Simulation summary

CaSn3 in Pm-3m by r²SCAN -> density ρ 6.17 g/cc, energy relative to the most stable decomposition products 55 meV atom⁻¹, D(EF) 0.22 per eV per atom; vs measured: density = 6.01 g/cm³ (273 K)